Relaxed structures from a DFT study of these cases, among others:
- the reaction H(surface) + HI(g) → I(surface) + H2(g) on 4H-SiC(0001), with one H on each top Si atom, after replacing 1.0 H per nm² by I
- the reaction H(surface) + 1/2 I2(g) → I(surface) + 1/2 H2(g) on 4H-SiC(0001), with one H on each top Si atom, after replacing 1.0 H per nm² by I
- the removal of one surface atom as SiI(g) on 4H-SiC(0001), with one H on each top Si atom, after replacing 1.0 H per nm² by I
- the removal of one surface atom as SiH(g) on 4H-SiC(0001), with one H on each top Si atom
- the reaction H(surface) + HI(g) → I(surface) + H2(g) on 4H-SiC(0001), with one H on each top Si atom, after replacing 3.1 H per nm² by I
- the reaction H(surface) + 1/2 I2(g) → I(surface) + 1/2 H2(g) on 4H-SiC(0001), with one H on each top Si atom, after replacing 3.1 H per nm² by I
- the removal of one surface atom as SiI(g) on 4H-SiC(0001), with one H on each top Si atom, after replacing 3.1 H per nm² by I
- the reaction H(surface) + HI(g) → I(surface) + H2(g) on 4H-SiC(0001), with one H on each top Si atom, after replacing 6.1 H per nm² by I

They can include metastable forms and reference structures, such as a clean host or a free molecule. Learned potentials proposed many of the starting structures, and made any amorphous part.

The surface at one coverage (C48H23ISi48), relaxed in r2SCAN+rVV10 with the first 36 atoms held:
120
Lattice="10.6518 0 0 -5.3259 9.2248 0 0 0 30" pbc="T T F"
H 0 0 2
H 5.326 0 2
H 2.663 1.537 2
H 7.989 1.537 2
H 0 3.075 2
H 5.326 3.075 2
H -2.663 4.612 2
H 2.663 4.612 2
H 0 6.15 2
H 5.326 6.15 2
H -2.663 7.687 2
H 2.663 7.687 2
C 0 0 3.098
C 5.326 0 3.098
C 2.663 1.537 3.098
C 7.989 1.537 3.098
C 0 3.075 3.098
C 5.326 3.075 3.098
C -2.663 4.612 3.098
C 2.663 4.612 3.098
C 0 6.15 3.098
C 5.326 6.15 3.098
C -2.663 7.687 3.098
C 2.663 7.687 3.098
Si 3.551 0 3.729
Si 8.877 0 3.729
Si 0.888 1.537 3.729
Si 6.214 1.537 3.729
Si -1.775 3.075 3.729
Si 3.551 3.075 3.729
Si 0.888 4.612 3.729
Si 6.213 4.612 3.729
Si -1.775 6.15 3.729
Si 3.551 6.15 3.729
Si -4.438 7.687 3.729
Si 0.888 7.687 3.729
C 3.552 0 5.616
C 8.876 0.001 5.618
C 0.888 1.537 5.617
C 6.215 1.537 5.618
C 3.552 3.075 5.616
C 8.876 3.074 5.618
C 0.887 4.611 5.616
C 6.213 4.612 5.617
C -1.776 6.149 5.616
C 3.55 6.151 5.616
C -4.439 7.688 5.616
C 0.887 7.687 5.617
Si 0 0.001 6.246
Si 5.327 0 6.246
Si 2.664 1.537 6.243
Si 7.989 1.537 6.248
Si 0 3.074 6.246
Si 5.327 3.075 6.246
Si 2.663 4.612 6.242
Si 7.988 4.611 6.246
Si -0.001 6.148 6.243
Si 5.325 6.151 6.243
Si -2.663 7.687 6.242
Si 2.662 7.688 6.246
C -0.001 0.001 8.131
C 5.327 -0.001 8.131
C 2.665 1.537 8.125
C 7.989 1.537 8.138
C -0.001 3.073 8.131
C 5.327 3.075 8.131
C 2.663 4.612 8.122
C 7.988 4.611 8.131
C -0.001 6.147 8.124
C 5.325 6.151 8.125
C -2.663 7.687 8.122
C 2.662 7.688 8.131
Si 1.778 0 8.758
Si -0.886 1.537 8.77
Si 4.439 1.537 8.764
Si 1.778 3.074 8.758
Si 7.101 3.076 8.77
Si -0.888 4.612 8.764
Si 4.437 4.614 8.758
Si 1.774 6.147 8.758
Si -3.552 6.151 8.758
Si -0.889 7.685 8.758
Si 4.438 7.687 8.764
Si 1.775 9.223 8.77
C 1.78 0 10.645
C 1.78 3.074 10.645
C 4.437 4.616 10.645
C 1.773 6.146 10.645
C -3.553 6.153 10.645
C -0.889 7.682 10.645
C -0.885 1.537 10.675
C 4.439 1.537 10.657
C 7.1 3.076 10.675
C -0.888 4.611 10.657
C 4.438 7.688 10.657
C 1.774 9.222 10.675
Si 2.662 1.537 11.269
Si 7.989 1.537 11.266
Si 0.012 3.082 11.278
Si 5.314 3.081 11.278
Si -2.662 4.626 11.278
Si 2.663 4.612 11.265
Si 0 6.15 11.269
Si 5.326 6.149 11.269
Si -2.663 7.687 11.265
Si 2.664 7.673 11.278
Si -5.314 9.217 11.278
Si -0.012 9.218 11.278
H 2.655 1.537 12.758
H 0.054 3.098 12.763
H 5.279 3.108 12.763
H 2.663 4.612 12.754
H -2.669 4.67 12.763
H 5.33 6.142 12.758
H 0.004 6.156 12.758
H 2.657 7.628 12.763
H -2.663 7.687 12.754
H -5.272 9.2 12.763
H -0.047 9.19 12.763
I 7.989 1.536 13.753

The surface at one coverage (C48H21I3Si48), relaxed in r2SCAN+rVV10 with the first 36 atoms held:
120
Lattice="10.6518 0 0 -5.3259 9.2248 0 0 0 30" pbc="T T F"
H 0 0 2
H 5.326 0 2
H 2.663 1.537 2
H 7.989 1.537 2
H 0 3.075 2
H 5.326 3.075 2
H -2.663 4.612 2
H 2.663 4.612 2
H 0 6.15 2
H 5.326 6.15 2
H -2.663 7.687 2
H 2.663 7.687 2
C 0 0 3.098
C 5.326 0 3.098
C 2.663 1.537 3.098
C 7.989 1.537 3.098
C 0 3.075 3.098
C 5.326 3.075 3.098
C -2.663 4.612 3.098
C 2.663 4.612 3.098
C 0 6.15 3.098
C 5.326 6.15 3.098
C -2.663 7.687 3.098
C 2.663 7.687 3.098
Si 3.551 0 3.729
Si 8.877 0 3.729
Si 0.888 1.537 3.729
Si 6.214 1.537 3.729
Si -1.775 3.075 3.729
Si 3.551 3.075 3.729
Si 0.888 4.612 3.729
Si 6.213 4.612 3.729
Si -1.775 6.15 3.729
Si 3.551 6.15 3.729
Si -4.438 7.687 3.729
Si 0.888 7.687 3.729
C 8.877 0.001 5.617
C 0.888 1.538 5.617
C 6.214 1.536 5.618
C 3.551 3.074 5.615
C 8.875 3.075 5.618
C 0.886 4.612 5.615
C 6.213 4.612 5.617
C -1.777 6.15 5.617
C 3.551 6.151 5.615
C -4.438 7.688 5.618
C 0.888 7.687 5.617
C -1.775 9.223 5.618
Si 0.001 0.001 6.246
Si 2.664 1.536 6.244
Si 7.989 1.537 6.248
Si -0.001 3.075 6.244
Si 5.327 3.074 6.244
Si 2.663 4.612 6.239
Si 7.987 4.612 6.246
Si -0.001 6.149 6.244
Si 5.327 6.151 6.244
Si -2.663 7.687 6.248
Si 2.664 7.688 6.244
Si 0.001 9.223 6.246
C 0.001 0.002 8.13
C 2.664 1.536 8.127
C 7.989 1.537 8.136
C -0.002 3.075 8.127
C 5.326 3.073 8.127
C 2.663 4.612 8.116
C 7.986 4.612 8.13
C -0.002 6.149 8.127
C 5.326 6.151 8.127
C -2.663 7.687 8.136
C 2.664 7.688 8.127
C 0.001 9.222 8.13
Si 1.775 0.002 8.768
Si -0.886 1.538 8.768
Si 4.439 1.535 8.762
Si 1.776 3.077 8.754
Si 7.099 3.075 8.768
Si -0.89 4.612 8.762
Si 4.436 4.612 8.754
Si 1.776 6.147 8.754
Si 7.099 6.149 8.768
Si -0.886 7.686 8.768
Si 4.439 7.689 8.762
Si 1.775 9.222 8.768
C 1.778 3.078 10.635
C 4.434 4.612 10.635
C 1.778 6.145 10.635
C 1.776 0.004 10.667
C -0.884 1.539 10.667
C 4.44 1.534 10.656
C 7.097 3.076 10.667
C -0.892 4.612 10.656
C 7.097 6.148 10.667
C -0.884 7.684 10.667
C 4.44 7.69 10.656
C 1.776 9.22 10.667
Si 0 -0.001 11.264
Si 5.326 -0.001 11.264
Si 7.989 1.537 11.289
Si 2.663 1.552 11.276
Si 0.013 3.081 11.276
Si 5.313 3.082 11.276
Si -2.663 4.612 11.264
Si 2.663 4.612 11.26
Si 0.013 6.142 11.276
Si 5.313 6.141 11.276
Si -2.663 7.687 11.289
Si 2.662 7.671 11.276
H 2.663 4.612 12.749
H 7.989 1.537 12.765
H 2.669 1.601 12.756
H 0.053 3.111 12.756
H 5.267 3.101 12.756
H 0.053 6.112 12.756
H 5.267 6.122 12.756
H 2.669 7.622 12.756
H -2.663 7.686 12.765
I 5.323 0.004 13.746
I -2.658 4.612 13.746
I 5.323 9.219 13.746

The surface at one coverage (C48H18I6Si48), relaxed in r2SCAN+rVV10 with the first 36 atoms held:
120
Lattice="10.6518 0 0 -5.3259 9.2248 0 0 0 30" pbc="T T F"
H 0 0 2
H 5.326 0 2
H 2.663 1.537 2
H 7.989 1.537 2
H 0 3.075 2
H 5.326 3.075 2
H -2.663 4.612 2
H 2.663 4.612 2
H 0 6.15 2
H 5.326 6.15 2
H -2.663 7.687 2
H 2.663 7.687 2
C 0 0 3.098
C 5.326 0 3.098
C 2.663 1.537 3.098
C 7.989 1.537 3.098
C 0 3.075 3.098
C 5.326 3.075 3.098
C -2.663 4.612 3.098
C 2.663 4.612 3.098
C 0 6.15 3.098
C 5.326 6.15 3.098
C -2.663 7.687 3.098
C 2.663 7.687 3.098
Si 3.551 0 3.729
Si 8.877 0 3.729
Si 0.888 1.537 3.729
Si 6.214 1.537 3.729
Si -1.775 3.075 3.729
Si 3.551 3.075 3.729
Si 0.888 4.612 3.729
Si 6.213 4.612 3.729
Si -1.775 6.15 3.729
Si 3.551 6.15 3.729
Si -4.438 7.687 3.729
Si 0.888 7.687 3.729
C 3.557 -0.001 5.613
C 8.874 0.005 5.622
C 0.889 1.537 5.618
C 6.219 1.537 5.622
C 3.557 3.075 5.613
C 8.874 3.07 5.622
C 0.885 4.607 5.613
C 6.213 4.614 5.618
C -1.779 6.145 5.613
C 3.547 6.155 5.613
C -4.441 7.692 5.613
C 0.887 7.686 5.618
Si 5.332 0.001 6.248
Si 10.648 0.004 6.248
Si 2.67 1.537 6.238
Si -0.004 3.07 6.248
Si 5.332 3.074 6.248
Si 2.663 4.612 6.233
Si 7.987 4.606 6.248
Si -0.003 6.144 6.238
Si 5.322 6.156 6.238
Si -2.663 7.687 6.233
Si 2.661 7.693 6.249
Si 7.989 1.537 6.271
C 5.335 0.002 8.135
C 10.646 0.006 8.135
C 2.673 1.537 8.115
C -0.006 3.068 8.135
C 5.335 3.072 8.135
C 2.663 4.612 8.105
C 7.986 4.603 8.135
C -0.005 6.141 8.115
C 5.321 6.158 8.115
C -2.663 7.687 8.105
C 2.66 7.695 8.135
C 7.989 1.537 8.185
Si 1.777 0.001 8.739
Si 1.777 3.073 8.739
Si 4.439 4.614 8.739
Si 1.773 6.149 8.739
Si 7.099 6.15 8.739
Si -0.887 7.684 8.739
Si -0.88 1.537 8.81
Si 4.445 1.537 8.768
Si 7.097 3.081 8.81
Si -0.891 4.606 8.768
Si 4.435 7.692 8.768
Si 1.771 9.218 8.81
C 1.782 0.003 10.608
C 1.782 3.07 10.608
C 4.438 4.619 10.608
C 1.769 6.145 10.608
C 7.095 6.153 10.608
C -0.888 7.679 10.608
C 4.449 1.537 10.67
C -0.893 4.602 10.67
C 4.433 7.696 10.67
C -0.872 1.537 10.75
C 7.093 3.088 10.75
C 1.767 9.21 10.75
Si 2.663 4.612 11.214
Si -2.663 7.687 11.214
Si 2.658 1.537 11.254
Si 0.045 3.098 11.295
Si 5.283 3.101 11.296
Si -2.665 4.662 11.296
Si 5.328 6.145 11.254
Si 0.002 6.153 11.254
Si 2.661 7.636 11.296
Si -5.281 9.201 11.296
Si -0.043 9.197 11.296
Si 7.989 1.537 11.374
H 2.632 1.537 12.717
H 2.663 4.611 12.667
H 5.341 6.122 12.717
H 0.015 6.176 12.717
H -2.663 7.687 12.667
H 7.989 1.537 12.857
I 0.411 3.319 13.742
I 4.908 3.307 13.742
I -2.656 5.09 13.742
I 2.671 7.208 13.741
I -4.916 8.978 13.742
I -0.418 8.992 13.741

A gas (CI4), relaxed in r2SCAN+rVV10:
5
CI4
C 0 0 0
I 2.151 0.241 -0.001
I -0.942 1.949 0.026
I -0.601 -1.118 1.753
I -0.609 -1.073 -1.778

The surface at one coverage (C48H15I9Si48), relaxed in r2SCAN+rVV10 with the first 36 atoms held:
120
Lattice="10.6518 0 0 -5.3259 9.2248 0 0 0 30" pbc="T T F"
H 0 0 2
H 5.326 0 2
H 2.663 1.537 2
H 7.989 1.537 2
H 0 3.075 2
H 5.326 3.075 2
H -2.663 4.612 2
H 2.663 4.612 2
H 0 6.15 2
H 5.326 6.15 2
H -2.663 7.687 2
H 2.663 7.687 2
C 0 0 3.098
C 5.326 0 3.098
C 2.663 1.537 3.098
C 7.989 1.537 3.098
C 0 3.075 3.098
C 5.326 3.075 3.098
C -2.663 4.612 3.098
C 2.663 4.612 3.098
C 0 6.15 3.098
C 5.326 6.15 3.098
C -2.663 7.687 3.098
C 2.663 7.687 3.098
Si 3.551 0 3.729
Si 8.877 0 3.729
Si 0.888 1.537 3.729
Si 6.214 1.537 3.729
Si -1.775 3.075 3.729
Si 3.551 3.075 3.729
Si 0.888 4.612 3.729
Si 6.213 4.612 3.729
Si -1.775 6.15 3.729
Si 3.551 6.15 3.729
Si -4.438 7.687 3.729
Si 0.888 7.687 3.729
C 0.889 1.531 5.609
C 6.21 1.536 5.622
C 3.547 3.078 5.612
C 8.866 3.069 5.607
C 0.882 4.615 5.609
C 6.207 4.614 5.613
C -1.773 6.15 5.621
C 3.552 6.161 5.616
C -4.431 7.686 5.62
C 0.892 7.691 5.629
C -1.764 9.219 5.616
C 3.552 9.221 5.625
Si 2.668 1.529 6.231
Si 7.985 1.531 6.248
Si -0.009 3.07 6.226
Si 5.318 3.076 6.239
Si 2.658 4.625 6.229
Si 7.983 4.609 6.233
Si 5.326 6.153 6.244
Si -5.32 9.221 6.249
Si 5.331 0 6.268
Si 0.004 6.152 6.254
Si -2.653 7.688 6.252
Si 2.664 7.691 6.269
C 2.672 1.526 8.094
C 7.985 1.526 8.137
C -0.015 3.066 8.076
C 5.315 3.079 8.127
C 2.654 4.633 8.092
C 7.981 4.608 8.107
C 0.007 6.156 8.14
C 5.327 6.151 8.137
C -5.318 9.216 8.138
C 5.333 0.005 8.177
C -2.649 7.693 8.15
C 2.666 7.691 8.187
Si 1.759 3.074 8.694
Si 7.095 3.068 8.728
Si 4.414 4.613 8.747
Si -3.542 6.158 8.739
Si 1.787 0.017 8.765
Si 7.106 0.008 8.823
Si -0.875 1.543 8.754
Si 4.433 1.555 8.782
Si -0.876 4.594 8.76
Si 1.767 6.14 8.786
Si -0.878 7.685 8.814
Si 4.453 7.686 8.79
C 1.847 3.076 10.454
C 9.756 1.484 10.623
C 7.105 3.089 10.632
C 4.413 4.636 10.646
C -0.939 4.718 10.554
C 1.807 0.038 10.686
C 4.467 1.572 10.713
C 1.763 6.14 10.744
C -3.565 6.181 10.67
C -0.87 7.721 10.738
C 4.464 7.684 10.726
C 7.118 0.019 10.792
H -0.36 2.384 10.964
Si -2.611 4.632 10.973
Si 2.639 1.662 11.115
Si 2.596 4.506 11.138
Si 5.326 6.114 11.225
Si 0.032 0.03 11.309
Si 5.314 0.042 11.344
Si 8.046 1.6 11.293
Si 5.349 3.147 11.331
Si -0.058 6.091 11.272
Si -2.66 7.72 11.32
Si 2.685 7.667 11.34
H 0.081 0.034 12.787
H -2.799 7.694 12.794
I 2.529 3.128 13.448
I 5.889 4.839 13.564
I 8.434 2.042 13.7
I -0.495 5.731 13.693
I 5.011 0.277 13.79
I 2.955 7.407 13.782
Si 6.197 6.764 15.686
I 1.223 0.016 15.756
I -2.562 5.692 16.917
I 4.217 6.255 17.133

The surface at one coverage (C48H12I12Si48), relaxed in r2SCAN+rVV10 with the first 36 atoms held:
120
Lattice="10.6518 0 0 -5.3259 9.2248 0 0 0 30" pbc="T T F"
H 0 0 2
H 5.326 0 2
H 2.663 1.537 2
H 7.989 1.537 2
H 0 3.075 2
H 5.326 3.075 2
H -2.663 4.612 2
H 2.663 4.612 2
H 0 6.15 2
H 5.326 6.15 2
H -2.663 7.687 2
H 2.663 7.687 2
C 0 0 3.098
C 5.326 0 3.098
C 2.663 1.537 3.098
C 7.989 1.537 3.098
C 0 3.075 3.098
C 5.326 3.075 3.098
C -2.663 4.612 3.098
C 2.663 4.612 3.098
C 0 6.15 3.098
C 5.326 6.15 3.098
C -2.663 7.687 3.098
C 2.663 7.687 3.098
Si 3.551 0 3.729
Si 8.877 0 3.729
Si 0.888 1.537 3.729
Si 6.214 1.537 3.729
Si -1.775 3.075 3.729
Si 3.551 3.075 3.729
Si 0.888 4.612 3.729
Si 6.213 4.612 3.729
Si -1.775 6.15 3.729
Si 3.551 6.15 3.729
Si -4.438 7.687 3.729
Si 0.888 7.687 3.729
C 8.872 0.004 5.62
C 0.887 1.534 5.606
C 6.206 1.532 5.621
C 3.55 3.081 5.606
C 8.868 3.071 5.612
C 0.885 4.612 5.612
C 6.208 4.615 5.617
C -1.77 6.144 5.62
C 3.555 6.16 5.624
C -4.43 7.69 5.618
C 0.895 7.686 5.625
C -1.769 9.218 5.618
Si 10.649 0.002 6.247
Si 2.663 1.538 6.224
Si -0.006 3.067 6.243
Si 5.32 3.075 6.231
Si 2.659 4.619 6.231
Si 7.984 4.607 6.243
Si 5.335 6.163 6.248
Si 7.981 1.539 6.253
Si 0.007 6.147 6.253
Si -2.653 7.679 6.251
Si 2.669 7.696 6.262
Si 0.002 9.214 6.254
C 10.644 0.004 8.116
C 2.666 1.541 8.082
C 7.967 1.543 8.14
C -0.015 3.064 8.095
C 5.313 3.074 8.126
C 2.662 4.623 8.106
C 7.976 4.606 8.12
C 0.015 6.146 8.143
C 5.344 6.169 8.146
C -2.65 7.679 8.145
C 2.676 7.701 8.18
C 0.001 9.203 8.164
Si 1.769 0.012 8.737
Si 4.422 1.522 8.72
Si 7.089 3.081 8.744
Si 4.44 4.632 8.706
Si 7.101 0.009 8.804
Si -0.895 1.552 8.816
Si 1.737 3.078 8.752
Si -0.891 4.584 8.772
Si 1.792 6.145 8.752
Si -3.517 6.154 8.779
Si -0.898 7.656 8.798
Si 4.464 7.715 8.8
C 1.692 0.137 10.518
C -0.977 4.696 10.545
C 9.616 1.429 10.604
C 1.873 3.127 10.552
C 4.48 4.648 10.606
C 4.417 1.496 10.654
C 7.035 3.05 10.693
C 7.08 6.036 10.698
C 1.848 6.129 10.702
C -0.758 7.628 10.757
C 4.477 7.698 10.765
C 1.729 9.2 10.778
Si 2.562 1.586 10.961
Si 5.244 3.067 11.133
Si 2.707 4.536 11.11
Si 0.026 0.146 11.195
Si 7.988 1.542 11.196
Si 0.059 5.952 11.175
Si 5.34 6.139 11.249
Si 5.293 0.003 11.322
Si -2.577 4.516 11.272
Si 2.692 7.683 11.307
I -2.502 7.362 12.016
I 3.594 3.29 13.397
I 0.553 0.596 13.614
I 0.28 5.015 13.609
Si -2.337 4.581 13.696
I 7.767 1.998 13.819
I 5.762 5.937 13.764
I 2.726 7.595 13.796
I -0.556 9.153 13.796
I -3.028 7.547 16.124
Si -2.033 5.023 16.232
I -0.711 2.71 16.553
I 6.539 4.147 17.305
I -0.078 6.103 17.461
